[PBE0] Ga₄BPAs₄ (space group Imm2, no. 44): computed smallest direct gap = 1.652 eV
[hybrid DFT (HSE06)] Li2PtH6 (space group Fm-3m), +2% uniaxial strain along [110], other dimensions held: computed smallest direct gap = 5.549 eV, ΔE vs. the undeformed cell = 0.455 meV per atom, σ (uniaxial, tension positive) = 1.263 GPa
[hybrid DFT (HSE06)] ScB₂N₃ (space group Amm2, no. 38): computed smallest direct gap = 1.981 eV
[DFT (r2SCAN)] ordered NbBr₃.₅Cl₀.₅ (space group Cm, no. 8): computed smallest direct gap = 1.093 eV
[hybrid DFT (HSE06)] CuAl2PSe2 (space group I-4m2): computed smallest direct gap = 2.096 eV
[r²SCANh] SnC (space group R3m, no. 160): computed smallest direct gap = 1.647 eV
[DFT-LDA] CH₇N₇O₄ (space group Pc, no. 7): computed smallest direct gap = 2.303 eV
[MGGAC] K₂AgAuTe₂ (space group P6̄m2, no. 187): computed smallest direct gap = 0.338 eV
[optB88-vdW] C₁₀H₁₁NTe (space group P1̄, no. 2), at 4 GPa: computed smallest direct gap = 2.494 eV
[rVV10] SnH3BCl5NSi (space group P21/m): computed smallest direct gap = 4.652 eV
[evGW0@r²SCAN] SnClI₃ (space group P6₃mc, no. 186): computed smallest direct gap = 4.400 eV
[evGW0@r²SCAN] AsSe2 (space group C2/m): computed smallest direct gap = 1.615 eV